Computed values

| crystal | symmetry | case | theory | electronic DOS in a window of about ±0.4 eV centered on the Fermi energy [states/eV per atom] |
|---|---|---|---|---|
| Ga₃NPAs | P3m1, #156 | Se on the P site (Se_P), 1 in 4 | AM05 | 0.081 |
| MAX-phase Ti₂CGe | - | neutral vacancy on the Ti sublattice (V_Ti), 32-atom cell | DFT-PBEsol | 0.356 |
| 6R-calcium disilicide | - | Cd on the Ca site (Cd_Ca), 1 in 8 | SCAN | 0.172 |
| bcc chromium | - | neutral vacancy (V_Cr), 32-atom cell | DFT-r2SCAN | 0.691 |